{"formula": "SiH₄* dissociation into SiH₃* and H* on the Si-terminated (112) surface of tetragonal MoSi₂ with 14.5 preadsorbed F atoms per nm²", "case": "1.24 nm² surface supercell", "xc": "r2SCAN+rVV10//rev-vdW-DF2", "remark": "the same calculation in rev-vdW-DF2 missed its lab check on clean surfaces' barriers; the surface itself rearranges; the layer has a lower arrangement that the search missed; the barrier may be too high, as the path starts above the reactants' lowest state; the saddle has no imaginary mode on a rigid slab; the layer rearranges into a higher form than its reference, and a lower one may exist; may include a further rebuilding of the surface", "ETS − EIS, with the adsorbed reactant as initial state [eV]": 1.13}
{"formula": "CHCCHCHCHO* dissociation to CHCCHCHCO* + H* at the (110) surface of molybdenum", "xc": "optB88-vdW//rev-vdW-DF2", "remark": "the same calculation in rev-vdW-DF2 missed its lab check", "ETS − EIS, with the adsorbed reactant as initial state [eV]": 0.30, "TS energy vs. gas-phase reactant [eV]": -5.66}
{"formula": "splitting of surface-bound CH₃NH₂ into surface-bound CH₃ and NH₂ on the Si-terminated (210) face of TiSi (b shortest, a longest)", "xc": "optB88-vdW//rev-vdW-DF2", "remark": "the same calculation in rev-vdW-DF2 missed its lab check", "ETS − EIS, with the adsorbed reactant as initial state [eV]": 2.13, "TS energy vs. gas-phase reactant [eV]": 0.73}
{"formula": "H transfer from adsorbed Cp to the Al/Ni-terminated NiAl(110) surface to form cyclo[CCHCHCHCH]* and H*", "xc": "rev-vdW-DF2", "remark": "this method missed its lab check; the barrier may be too low, as DFT didn't follow the whole path", "ETS − EIS, with the adsorbed reactant as initial state [eV]": 1.06}
{"formula": "the reaction CH3Cl* → CH3* + Cl* on Si-terminated C49-TiSi2(021) (axes a < c < b)", "xc": "rev-vdW-DF2", "remark": "this method missed its lab check", "ETS − EIS, with the adsorbed reactant as initial state [eV]": 0.45, "TS energy vs. gas-phase reactant [eV]": 0.17}
{"formula": "cyclo[C(CH₃)(SiI₂)CHCHCHCH]* → MeCp* + SiI₂* on Si-terminated PtSi(011) (b < a < c)", "xc": "RPBE//rev-vdW-DF2", "ETS − EIS, with the adsorbed reactant as initial state [eV]": 1.34}
{"formula": "the reaction RuO(Cp)* → RuO* + (Cp)* on Ru(10-15)", "xc": "r2SCAN+rVV10//rev-vdW-DF2", "remark": "the same calculation in rev-vdW-DF2 missed its lab check; the barrier may be too low, as DFT didn't follow the whole path", "ETS − EIS, with the adsorbed reactant as initial state [eV]": 0.34}
{"formula": "reaction CN* → C* + N* on Rh(111) precovered with 5.0 CH3C per nm²", "case": "1.01 nm² surface supercell", "xc": "RPBE//rev-vdW-DF2", "remark": "the barrier may be too low, as DFT didn't follow the whole path", "ETS − EIS, with the adsorbed reactant as initial state [eV]": 2.17, "reverse activation energy relative to the separately adsorbed products [eV]": 1.89, "coverage-induced shift of the transition-state energy from its clean-surface value, both relative to the gas phase [eV]": 0.54}
{"formula": "the reaction CH3CH2CH2* → CH3CHCH2* + H* on Si-terminated MnP-type RhSi(011) (axes b < a < c)", "xc": "optB88-vdW//rev-vdW-DF2", "remark": "the same calculation in rev-vdW-DF2 missed its lab check", "ETS − EIS, with the adsorbed reactant as initial state [eV]": 1.27}
{"formula": "CH₃CH₂CH₂CH(a) → CH₃CH₂CH₂C(a) + H(a) on the Si-terminated (112) face of the tetragonal polymorph of WSi₂", "xc": "r2SCAN+rVV10//rev-vdW-DF2", "remark": "the same calculation in rev-vdW-DF2 missed its lab check", "ETS − EIS, with the adsorbed reactant as initial state [eV]": 0.81}
{"formula": "reaction Ta((CH3)3CN)(NH2)* → Ta((CH3)3CN)* + NH2* on N-terminated ε-TaN(10-11)", "xc": "RPBE//rev-vdW-DF2", "ETS − EIS, with the adsorbed reactant as initial state [eV]": 0.98}
{"formula": "the reaction Ir(Me-amd)(CO)2* → Ir(CO)2* + Me-amd* on Al/Ir-terminated IrAl(110)", "case": "Me-amd: N,N'-dimethylacetamidinate", "xc": "rev-vdW-DF2", "remark": "this method missed its lab check", "ETS − EIS, with the adsorbed reactant as initial state [eV]": 0.19, "TS energy vs. gas-phase reactant [eV]": -2.85}
{"formula": "Al(Me-amd)(CH₃)(ads) → Al(CH₃)(ads) + Me-amd(ads) on CoAl(110) (Al/Co-terminated)", "case": "Me-amd: N,N'-dimethylacetamidinate", "xc": "r2SCAN+rVV10//rev-vdW-DF2", "remark": "the same calculation in rev-vdW-DF2 missed its lab check; the slab's lower magnetic state isn't used", "ETS − EIS, with the adsorbed reactant as initial state [eV]": 0.15}
{"formula": "decomposition of surface-bound SiCl₃CH₂CHCH₂ to surface-bound CH₂CHCH₂ and SiCl₃ on silicon-terminated NiSi₂(111)", "xc": "rev-vdW-DF2", "remark": "this method missed its lab check", "ETS − EIS, with the adsorbed reactant as initial state [eV]": 1.39, "TS energy vs. gas-phase reactant [eV]": 0.23}
{"formula": "MoO(NH)Cl* dissociation to MoONCl* and H* on the Mo/N termination of β-Mo₂N(001)", "xc": "rev-vdW-DF2", "remark": "this method missed its lab check", "ETS − EIS, with the adsorbed reactant as initial state [eV]": 0.97}
{"formula": "CH₃CHOH* dissociation to CH₂CHOH* + H* at the (111) surface of iridium", "xc": "RPBE//rev-vdW-DF2", "ETS − EIS, with the adsorbed reactant as initial state [eV]": 0.77}
{"formula": "AlH(CH₃)₂Cl* → AlH(CH₃)Cl* + CH₃* on Al-terminated γ-TiAl(110)", "xc": "optB88-vdW//rev-vdW-DF2", "remark": "the same calculation in rev-vdW-DF2 missed its lab check; a bond is so stretched that an adsorbate may be little more than its pieces; a lower path, on which other bonds change too, may exist; further bonds break past the saddle", "ETS − EIS, with the adsorbed reactant as initial state [eV]": 0.25}